First-principles data

* aluminum substituting for zirconium near the interface of amorphous ZrO2 on amorphous Al2O3, interface 1, depth 4.7 Å into a-ZrO2, 6 oxygen neighbors: TASK (remark: one site in one model; a metastable level in HSE06; the glass itself may hold the carrier; involves a charge at which the stack's own anions bond to each other; not converged with the cell's size; the same calculation in HSE06 missed its lab check) +1/0 CTL referenced to the VBM of amorphous ZrO2 0.42 eV
* gaseous AlMe2(AsH3), name: (arsine)dimethylaluminium: binary-encounter-Bethe (BEB) theory on Hartree-Fock orbitals with an ωB97M-V threshold (remark: this method missed its lab check) peak electron-impact TICS 15.2 Å²
* gas-phase reaction NbClF4 + HCl → NbCl2F3 + HF: ωB97X-D3(BJ) ΔS of reaction at 1 bar and 298 K -2.4 J/(mol K), ΣZPE(products) − ΣZPE(reactants) 3.9 kJ/mol
* electron-induced breakup of a free TaF4(NiPr2) molecule into structurally rearranged TaF3(NiPr2)⁺, a neutral fluorine atom and 2 outgoing electrons: B2GP-PLYP-D3(BJ)//ωB97X-D3(BJ) (remark: not checked against measurements) 0 K thermochemical threshold energy 12.04 eV
* short-circuited TiN(111)/Pca2_1-Hf0.5Zr0.5O2(001)/TiN(111) heterostructure with each electrode terminated by its Ti plane, 8 cation planes thick, ordered alloy, rock-salt TiN strained to fit the film, abrupt single-domain model, polarization counted from cubic fluorite, with Hf in place of all the outermost cations at its top interface, polarized toward the top interface: RPBE on r2SCAN+rVV10 geometries (remark: not checked against measurements) E_z in the film (+z along the out-of-plane polarization) 0.5 MV/cm
* monoclinic HfO2, defect pair of an Y dopant on a Hf site and a H interstitial defect (Y(Hf)–H(i)), total spin moment of 1 μB in the -1 charge state and 0 μB in the -2 charge state, with a metastable structure in the -1 charge state: DD-r2SCAN (remark: one charge is never the lowest (negative U); the pair isn't bound at some charges; the host also self-traps holes; such barriers missed their lab check, and real ones can be far lower) ΔE_b for hole capture, q = -2 (classical, from potential energy curves along the configuration coordinate) 0.73 eV, Marcus hole-capture barrier, q = -2 0.24 eV
* reaction of Rh(C5H7O2)(cod) with SiH2I2 in the gas phase to give Rh(cod)I and SiH2IOC(CH3)(CHC(CH3)(O)), acac: acetylacetonate, cod: 1,5-cyclooctadiene: r2SCAN-D4//ωB97X-D3(BJ) (remark: not checked against measurements) singlet TS enthalpy relative to isolated reactants (T = 298 K) 50.9 kJ/mol
* beta-Ga2O3 in #12, defect pair of a F dopant on an O site and a Ga vacancy (FO–VGa), mean bond lengths 1.84 Å to the 4 O neighbours of the Ga site and 1.91 Å to the 3 Ga neighbours of the O site, net magnetization 1 μB at charge -1 and 0 μB at charge -2, metastable configuration of charge -1: HISS (remark: such values missed their lab check) PL FWHM (0 K, electron capture, initial charge -1) 0.62 eV
* polar orthorhombic (Pca21) HfO2 with La on 6.25% of the cation sites and compensating vacancies on 1.56% of the O sites, +1% biaxial strain relative to the polar phase's (111) plane, lowest-energy orientation for this phase, one Hf30La2O63 SQS cell: r2SCAN (remark: not checked against measurements) energy relative to the polar o-phase (Pca2_1) film 0.0 meV per formula unit
* wurtzite AlN in P63mc, Li on Al's site next to O on N's site, charge +1, spin 1, about Cs symmetry, nucleus: N with 3 Al at 1.89 to 1.92 Å and 1 Li at 2.17 Å, with the most spin, mean of 2 alike: r2SCAN on HSE06 geometries ¹⁴N quadrupole coupling constant e²qQ/h 5.10 MHz, spin density integrated over the atom's Voronoi cell 0.681 electrons
* adsorbate-free Ge(100) with buckled Ge-Ge dimers in a p(2×2) arrangement, C atom (bonded to 3 H and C; one of 2 alike) of intact adsorbed acetone, adsorption density 0.78 nm⁻²: r2SCAN+rVV10 C-H bond length (min) 1.09 Å, longest C-H bond distance 1.10 Å, d_C-C 1.51 Å, vertical distance above the highest heavy atom of the adsorbate-free surface 2.2 Å
* amorphous In-Ga-Zn oxide (In:Ga:Zn = 1:3:6), O atom (bonded to 1 In, 1 Ga and 1 Zn at 1.82 to 2.06 Å) (the highest in coupling of 3 such), defect-free, quenched sample 7: r2SCAN (remark: such values missed their lab check; a learned potential made the glass) C_Q (e²qQ/h) of ¹⁷O 5.60 MHz, electric field gradient asymmetry parameter 0.36
* aqueous cleavage of the Si-N bond of SiCl(OH)2-NHSiH3 (a cluster model of nitride with leftover Cl) by HO2⁻ (keeping its O-O bond), with 3 extra explicit water molecules and 1 M etchant, via an associative route: ωB97M-V/C-PCM//B3LYP-D4 (remark: this method missed its lab check; ωB97M-V's Si-N barriers are far below those from measured etch rates) Δ‡G at 25 °C (greatest increase from the reactants or any preceding local minimum) 67.6 kJ/mol, log10 k (Eyring, per bond, k in s⁻¹, 25 °C, 1 M etchant) 1.0
* reaction Al(N(CH3)2)(iPr-amd)* → Al(N(CH3)2)* + iPr-amd* on Al-terminated Ni2Al3(10-11), iPr-amd: N,N'-diisopropylacetamidinate: harmonic transition-state theory on RPBE//rev-vdW-DF2 (remark: a much lower path may exist; DFT didn't follow the whole path) base-10 logarithm of the forward reaction rate constant in s⁻¹ at 200 °C -0.7, base-10 logarithm of the forward reaction rate constant in s⁻¹ at 300 °C 1.7, base-10 logarithm of the forward reaction rate constant in s⁻¹ at 400 °C 3.3, log10 of the reverse reaction rate per site in s⁻¹ at unit coverages and 300 °C -3.9
* a shorted capacitor of polar (Pca21) Hf0.5Zr0.5O2 (001) between Mo(110) electrodes, 8 cation planes thick, ordered alloy, at +2% biaxial strain, bcc Mo strained to fit the film, abrupt single-domain model, polarization counted from cubic fluorite: r2SCAN+rVV10 (remark: not checked against measurements) E_z in the film (+z along the out-of-plane polarization) 0.8 MV/cm
* freestanding (011)-oriented Hf0.5Zr0.5O2 thin film 8 cation layers thick, cut from the ferroelectric orthorhombic Pca2_1 phase, [001] polar axis, Hf and Zr on alternating atomic planes, pristine surfaces: LDA on r2SCAN+rVV10 geometries (remark: not checked against measurements; it may have no barrier to the lower form; only metastable) E_vac at the face with positive polarisation charge referenced to E_vac at the face with negative polarisation charge -1.57 eV